Calculated properties

| Formula | Method | Remark | Activation energy relative to the separately adsorbed reactants [eV] |
|---|---|---|---|
| *NH$_{3}$ + *Cl → *NH$_{2}$ + *HCl on Mo(110) | optB88-vdW//rev-vdW-DF2 | the same calculation in rev-vdW-DF2 missed its lab check; probably too high; only an estimate, as no saddle converged | 1.79 |